PBEsol gives AlSb (Cm) a minimum nearest-neighbour distance for Al of 2.714 Å.